Calculated properties

Q: What does r2SCAN+rVV10 give for the band of the rock of BH2 bonded to Ge (one mode per cell) at the reacting site after the step BH3(g) → BH2* + H* (at two bonded surface atoms (bare Ge and bare Ge)) on otherwise H-covered Ge(110) (1.4 nm² cell) (remark: not checked against measurements; the product may have lower forms)?
A: The infrared intensity (per cell, field normal to the surface) is 0.0 km/mol.

Q: What does DFT (r2SCAN) give for ZrO2 in the tetragonal P42/nmc phase with 12.5% scandium and 6.25% tungsten substitution on the cation sublattice (σ = 0, single SQS configuration, Zr26Sc4W2O64) (remark: the same calculation in r2SCAN+rVV10 missed its lab check)?
A: The energy relative to the polar Pca21 phase is -1.6 meV per formula unit.